| formula | space group | case | theory | calculated band-gap energy [eV] |
|---|---|---|---|---|
| Ag₂Cs₃I | P4/mmm | - | SCAN0 | 1.34 |
| CsLaS₂ | R-3m | - | HSE06 hybrid DFT | 3.35 |
| In₂SY₂ | R-3m | biaxially strained by +1% in the (0001) plane | DFT-LDA | 0.00 |
| CdGeNa₂S₄ | I-42m | - | DD-RSH-CAM | 4.08 |
| AlCu₂GaS₄ | I-4 | - | DFT-LDA | 1.28 |
| SnGe2N4 | Imma | - | r2SCAN meta-GGA | 1.19 |
| AlAsO₄ | I-4 | +3% (001) biaxial strain, out-of-plane dimension fixed | HSE06 hybrid DFT | 6.35 |
| BaO₃Pd | P6₃/mmc | - | OFR2 | 1.49 |